Simulation summary

- Ti3Te4, (110) film, ~7 Å thick: LDA N(E) within ~0.2 eV of EF 0.972 states/eV per atom
- CoRh [I4_1/amd], (110) face, t_film = 6.4 Å: PBEsol E_vac − EF 4.65 eV
- CuSr2Ba [R3m], substitutional lanthanum on the strontium site (site 2 of 2), 1 of 14 replaced: LDA (remark: doubtful: it includes the strain energy of another functional's geometry) substitution energy 0.28 eV
- ordered Ba0.25Sr0.5Ca0.25Se [P2/m], neutral calcium antisite on the barium site, 32-atom supercell, referenced to the pure elements: PET-OMat-S (machine-learned potential) ΔEf -0.01 eV
- Mo4S7Te [P3m1], Fe substituting for Mo (site 4 of 4), 1 in 12: vdW-DF2 calculated largest gap near EF 0.208 eV, calculated occupied-unoccupied gap 0.000 eV
- LiLa2O3H [Immm], (010) surface, 5.6 Å film: HSE06 specific surface energy 1.12 J m-2
- GaMg [P-1]: MS1 N(E) within ~0.4 eV of EF 0.316 states/eV per atom
- PdRhTi4 [P4/mmm], (101) face, t_film = 11.6 Å: HSE12s E_vac − EF 3.23 eV
- AlZnLa [C2/m], (110) face, t_film = 15.8 Å: BLYP calculated bandgap 0.00 eV
- Ni3CoZr4Si4 [Pm]: MS-PBEl (remark: doubtful: it includes the strain energy of another functional's geometry) mixing energy relative to ZrCoSi and ZrNiSi in the Pnma structure 4.818 meV per atom
- SrPt3Ga2 [P6/mmm], neutral Ga-on-Pt antisite, 36-atom cell: r²SCAN+SOC N(E) within ~0.4 eV of EF 0.322 states/eV per atom
- Lu2Sc4Zn5Si [C2/m]: MACE-MPA-0 (machine-learned potential) bulk modulus 67 GPa